DFT results

- InP, substitutional Cl on the P site, charge state 0, off-center Cl resembling a vacancy-interstitial pair, defect density 1e20 cm⁻³: PBEsol (partly with r2SCAN force constants) + T-matrix and Boltzmann transport (remark: the same calculation in r2SCAN missed its lab check; rough, as an atom is too loosely held to be harmonic) mean phonon-defect scattering rate (0.5 THz) 1.1 ns⁻¹, mean phonon-defect scattering rate (1 THz) 120 ns⁻¹, mean phonon-defect scattering rate (1.5 THz) 88 ns⁻¹, mean phonon-defect scattering rate (2 THz) 86 ns⁻¹, mean phonon-defect scattering rate (3 THz) 65 ns⁻¹
- wurtzite ZnO [P63mc], Au on Zn's site, charge +1, Au relaxed off the site, no free-carrier scattering, 1e20 defects/cm³: PBEsol (partly with r2SCAN force constants) + T-matrix and Boltzmann transport (remark: the same calculation in r2SCAN missed its lab check on dopants that give free carriers; the defect's scattering is probably a little low; the longest shear waves are probably too slow; sensitive to a small gap between the defect's levels) mean phonon-defect scattering rate (0.5 THz) 0.083 ns⁻¹, mean phonon-defect scattering rate (1 THz) 1.7 ns⁻¹